Calculated properties

| compound | system | method | remark | energy change on ligand uptake [eV] |
|---|---|---|---|---|
| bare alpha-Al2O3(0001) | reaction AlCl3* + PMe3(g) → AlCl3(PMe3)* at a top Al atom (originally bonded to 3 O), 1.37 nm² cell | RPBE//r2SCAN+rVV10 | not checked against measurements; a state may be metastable | 1.79 |
| amorphous HfO2 with 6.7 F per nm² | reaction Hf(CO)* + CO(g) → Hf(CO)2* at a top Hf atom (originally bonded to 5 F and 1 O), 1.19 nm² cell | ωB97M-V//r2SCAN+rVV10 | not checked against measurements; a state may be metastable; one patch of a glass that a learned potential made; the surface is metastable, as it has a lower form | 0.27 |
| AlF3 in amorphous form | reaction Al(C2H5)2* + F* + C2H6(g) → Al(C2H5)3* + HF(g) at a top Al atom (originally bonded to 5 F), 1.39 nm² cell | r2SCAN+rVV10 | not checked against measurements; a state may be metastable; one site of one small amorphous model | 3.20 |